| formula | space group | functional | static dielectric constant |
|---|---|---|---|
| LaI3 | R-3 | PBE+D3(BJ) | 7.4 |
| NbYO₄ | P2/c, No. 13 | DFT-PBEsol | 17.2 |
| MgZnO2 | P4/mmm | DFT-PBEsol | 16.1 |
| AlScY₂O₆ | R3, No. 146 | DFT-PBEsol | 18.3 |